We ran r²SCAN on BaZn(SeO$_4$)$_2$ [No. 148] and found that its high-frequency relative permittivity is 3.15, its ionic dielectric constant is 6.20, its refractive index (RI) is 1.78, its birefringence is 0.050, its below-bandgap Fresnel reflectance is 0.078 and its electronic contribution to the polarizability is 16.5 Å³ per formula unit.
We ran r²SCAN on Dy2CuB8O16 [P21/c] (remark: without LO-TO splitting) and found that its highest Γ-point phonon frequency is 1544 1/cm.
When Ca$_4$Sb$_2$Te [No. 122] (at T = 300 K) is calculated with r2SCAN+rVV10, the κ$_L$ along a in a single 100 nm grain is 1.3 W m-1 K-1, the lattice thermal conductivity along the b axis within a single 100 nm grain is 1.3 W m-1 K-1 and the phonon thermal conductivity in the c direction inside one 100 nm grain is 1.5 W m-1 K-1.
We ran r²SCAN on Gd$_3$Bi$_5$O$_{12}$ [No. 217] and found that its root-mean-square displacement of Gd along one axis at 0 K is 0.033 Å, its root-mean-square displacement of Bi along one axis at 0 K is 0.031 Å and its root-mean-square displacement of O along one axis at 0 K is 0.060 Å.
We ran r2SCAN+rVV10 on SrCaZnSbAs [Cmc21] (at 300 K) and found that its 50% quantile of the κ$_L$-weighted phonon frequency distribution is 47 1/cm and its 90% quantile of the κ$_L$-weighted phonon frequency distribution is 112 1/cm.
When Ca2BeSi2O7 [P-421m] is calculated with r²SCAN, the maximum longitudinal piezoelectric stress coefficient is 0.43 C m⁻², the maximum longitudinal piezoelectric strain coefficient is 4.1 pC/N, the maximum piezoelectric strain constant in shear is 10.0 pC/N, the magnitude of the piezoelectric charge constant under hydrostatic pressure is 0.0 pC/N, the largest longitudinal piezoelectric voltage constant is 53.7 mV m/N and the highest thickness coupling coefficient k_t² is 1.2 %.
We ran r²SCAN on chalcopyrite BeSiAs$_2$ [No. 122] (remark: signs depend on the cell's orientation) and found that its bare electronic contribution to r$_{63}$ is -1.18 pm/V and its bare electronic contribution to r$_{41}$ is -1.17 pm/V.
We ran HSE06 on Ba3Fe2O6 [I4/mmm] and found that its high-frequency relative permittivity is 4.41, its refractive index (RI) is 2.10, its birefringence is 0.137, its below-bandgap Fresnel reflectance is 0.126 and its electronic contribution to the polarizability is 21.9 Å³ per formula unit.
We ran r2SCAN+rVV10 on ordered Hg$_{0.2}$Cd$_{0.8}$Te [No. 160] (at T = 300 K) and found that its cubic anharmonic force as a percentage of the harmonic force at classical thermal displacements is 25, its percentage share of four-phonon interactions in the scattering of heat-conducting phonons is 37 and its percentage of κ$_{lat}$ carried by phonon coherences is 8.
When valence-band holes in Bi$_2$WO$_6$ [No. 29] is calculated with HSE06+SOC (remark: The holes are so heavy that they may hop rather than move in bands, which the calculation assumes), the peak thermoelectric power factor per relaxation time at 300 K is 12 ×10¹⁰ W/(m K² s), the peak thermoelectric power factor per relaxation time at 600 K is 19 ×10¹⁰ W/(m K² s) and the peak thermoelectric power factor per relaxation time at 900 K is 22 ×10¹⁰ W/(m K² s).
We ran r²SCAN on Li$_4$PbO$_4$ [No. 63] (at T = 300 K) and found that its 50% quantile of the κ$_L$-weighted phonon frequency distribution is 50 1/cm and its 90% quantile of the κ$_L$-weighted phonon frequency distribution is 247 1/cm.
When V$_8$N [No. 136] is calculated with r²SCAN (remark: without LO-TO splitting), the highest Γ-point phonon frequency is 722 1/cm.
We ran r²SCAN on Ca4AsNSe [I4mm] (T/K = 300) and found that its cubic anharmonic force as a percentage of the harmonic force at classical thermal displacements is 16, its percentage share of four-phonon interactions in the scattering of heat-conducting phonons is 17 and its percentage of κ$_{lat}$ carried by phonon coherences is 11.
When NaBC4O8 [Cmcm] (at 300 K) is calculated with r²SCAN, the median heat-carrier MFP is 8.1 nm, the median group velocity of heat-carrying phonons is 2.4 km s⁻¹ and the median lifetime of heat-carrying phonons is 3.0 ps.
We ran r2SCAN+U and HSE06 on NiGeF$_6$ [No. 148] and found that its low-frequency dielectric constant is 4.9.
When AcOCl [No. 129] (at T = 600 K) is calculated with r²SCAN, the frequency ω at which the normalized cumulative κ$_L$ of 100 nm grains reaches 50% is 75 1/cm and the frequency ω at which the normalized cumulative κ$_L$ of 100 nm grains reaches 90% is 351 1/cm.
When apatite-type Sr$_5$V$_3$O$_{12}$Cl is calculated with r²SCAN (remark: without LO-TO splitting), the highest Γ-point phonon frequency is 912 1/cm.
When PrB$_2$C$_2$ [No. 127] is calculated with r²SCAN, the median phonon energy weighted by contribution to the resistivity at 77 K is 16 meV.
When beta-MnTe$_2$O$_5$ is calculated with r2SCAN+U, the directionally averaged linear thermal expansion coefficient α$_L$ at 100 K is 4.6 ppm/°C, the directionally averaged linear thermal expansion coefficient α$_L$ at 200 K is 7.3 ppm/°C, the directionally averaged linear thermal expansion coefficient α$_L$ at 300 K is 8.4 ppm/°C, the directionally averaged linear thermal expansion coefficient α$_L$ at 400 K is 8.9 ppm/°C, the directionally averaged linear thermal expansion coefficient α$_L$ at 500 K is 9.2 ppm/°C and the directionally averaged linear thermal expansion coefficient α$_L$ at 700 K is 9.5 ppm/°C.
When VSiF$_6$ [No. 148] (at T = 300 K) is calculated with r2SCAN+U, the frequency ω at which the normalized cumulative κ$_L$ of 100 nm grains reaches 50% is 79 1/cm and the frequency ω at which the normalized cumulative κ$_L$ of 100 nm grains reaches 90% is 243 1/cm.
We ran r²SCAN on PrPO$_4$ [No. 14] (at T = 300 K) and found that its median heat-carrier MFP is 25 nm, its median group velocity of heat-carrying phonons is 2.8 km s⁻¹ and its median lifetime of heat-carrying phonons is 7.3 ps.
We ran r2SCAN+SOC on electrons in BaZnSi3O8 [P-1] and found that its peak thermoelectric power factor per relaxation time at 300 K is 2.9 ×10¹⁰ W/(m K² s), its peak thermoelectric power factor per relaxation time at 600 K is 8.0 ×10¹⁰ W/(m K² s) and its peak thermoelectric power factor per relaxation time at 900 K is 14 ×10¹⁰ W/(m K² s).
We ran r2SCAN and r2SCAN+rVV10 on Ba$_2$HfZrS$_6$ [No. 225] (remark: has imaginary modes) and found that its high-frequency relative permittivity is 8.28, its refractive index (RI) is 2.88, its birefringence is 0.000, its below-bandgap Fresnel reflectance is 0.235, its electronic contribution to the polarizability is 42.1 Å³ per formula unit and its wavenumber of the highest-lying longitudinal polar phonon is 429 1/cm.
When Sr$_2$CaAlO$_4$F [No. 69] is calculated with r²SCAN, the average on-site IFC (Sr) is 134 N/m, the average on-site IFC (Ca) is 123 N/m, the average on-site IFC (Al) is 464 N/m, the average on-site IFC (O) is 185 N/m and the average on-site IFC (F) is 85 N/m.
We ran PBEsol+SOC on ThRuSi$_3$ [No. 107] and found that its Fermi-surface rms of the electron group velocity is 0.47 ×10⁶ m/s, its logarithmic average phonon frequency ω$_{log}$ is 20 meV, its root-mean-square phonon energy ħω_2 weighted by electron–phonon coupling is 26 meV, its λ⟨(ħω)²⟩ is 260 meV², its λ-weighted median phonon energy is 19 meV and its high-energy cut-off of the phonon spectrum is 53 meV.
When GeNb$_2$O$_6$ [No. 9] is calculated with r²SCAN (remark: signs depend on the cell's orientation), the piezoelectric charge constant (d$_{31}$) is 2.6 pC/N, the piezoelectric charge constant (d$_{32}$) is 0.2 pC/N, the piezoelectric charge constant (d$_{33}$) is 0.4 pC/N and the piezoelectric charge constant (d$_{35}$) is 5.3 pC/N.
We ran r²SCAN on Ba$_2$InO$_3$Cl [No. 129] and found that its root-mean-square displacement of Ba along one axis at 298 K is 0.092 Å, its root-mean-square displacement of In along one axis at 298 K is 0.073 Å, its root-mean-square displacement of O along one axis at 298 K is 0.115 Å and its root-mean-square displacement of Cl along one axis at 298 K is 0.112 Å.
We ran r²SCAN on PbB$_2$O$_3$F$_2$ [No. 157] and found that its phonon cut-off frequency ν$_{max}$ is 1160 1/cm, its ω$_{LO}$,max at Γ is 1143 1/cm, its mean vibrational frequency is 527 1/cm, its Debye temperature from the mean phonon frequency is 1012 K, its largest phonon band gap is 77 1/cm and its zero-point energy is 98.1 meV atom⁻¹.
We ran r2SCAN+SOC on free carriers (electrons) in SmOBr [No. 129] and found that its Seebeck coefficient at 900 K and a carrier concentration of 1e+18 cm⁻³ is -765 μV K⁻¹, its Seebeck coefficient at 900 K and a carrier concentration of 1e+19 cm⁻³ is -567 μV K⁻¹, its Seebeck coefficient at 900 K and a carrier concentration of 1e+20 cm⁻³ is -374 μV K⁻¹ and its Seebeck coefficient at 900 K and a carrier concentration of 1e+21 cm⁻³ is -200 μV K⁻¹.
When TaIrSi [F-43m] (at 600 K) is calculated with r²SCAN, the 50% quantile of the κ$_L$-weighted phonon frequency distribution is 72 1/cm and the 90% quantile of the κ$_L$-weighted phonon frequency distribution is 141 1/cm.
We ran r2SCAN+rVV10 on MnInAlSe$_4$ [No. 82] and found that its formation energy per atom is -0.87 eV per atom.
When AgSn$_4$(PO$_4$)$_6$ [No. 2] is calculated with r²SCAN, the mean vibrational frequency is 488 1/cm, the Debye temperature from the mean phonon frequency is 936 K, the largest phonon band gap is 244 1/cm, the zero-point energy is 90.8 meV atom⁻¹ and the mass-specific isochoric heat capacity at 298 K is 0.496 J g⁻¹ K⁻¹.